Calculated properties

hexagonal GaN, gallium-on-nitrogen antisite defect, charge state -2 | r2SCAN (remark: such values missed their lab check, which had only other elements) | initial-state ΔBE(Ga 2p) vs. defect-free crystal (single atom at r = 0.0 Å from defect center): -2.08 eV | mean initial-state Ga 2p binding energy shift of 4 atoms at 2.2 Å from the defect centre, relative to the pristine crystal: -1.29 eV | initial-state ΔBE(Ga 2p) vs. defect-free crystal (single atom at r = 3.1 Å from defect center): -0.63 eV
beta-Ga<sub>2</sub>O<sub>3</sub>, germanium–vacancy complex (Ge<sub>Ga</sub>–Vac<sub>O</sub>), charge state +1, O site with 3 Ga neighbours at 1.84–1.94 Å and Ga site with 4 O neighbours at 1.84–1.87 Å | r2SCAN (remark: such values missed their lab check, which had only other elements) | initial-state ΔBE(Ga 2p) vs. defect-free crystal (single atom at r = 2.0 Å from defect center): 0.83 eV | initial-state ΔBE(Ga 2p) vs. defect-free crystal (single atom at r = 2.7 Å from defect center): 0.82 eV | initial-state ΔBE(Ga 2p) vs. defect-free crystal (single atom at r = 3.9 Å from defect center): 0.42 eV
cubic GaAs, interstitial hydrogen, charge state -1 | r2SCAN (remark: such values missed their lab check, which had only other elements; one k-point can split like atoms by about 0.3 eV) | initial-state ΔBE(Ga 2p) vs. defect-free crystal (single atom at r = 1.7 Å from defect center): -0.90 eV | mean initial-state Ga 2p binding energy shift of 3 atoms at 2.5 Å from the defect centre, relative to the pristine crystal: -0.30 eV | mean initial-state Ga 2p binding energy shift of 4 atoms at 4.7 Å from the defect centre, relative to the pristine crystal: -0.24 eV
InGaZnO<sub>4</sub> [P2/m, #10], sulfur substituting for oxygen, row arrangement of Ga and Zn, net charge 0, at the O position 1.94 Å from 1 Ga and 2.21 to 2.23 Å from 3 In | r2SCAN (remark: such values missed their lab check, which had only other elements) | initial-state ΔBE(Ga 2p) vs. defect-free crystal (single atom at r = 2.2 Å from defect center): 0.25 eV | mean initial-state In 3d binding energy shift of 3 atoms at 2.5 Å from the defect centre, relative to the pristine crystal: 0.12 eV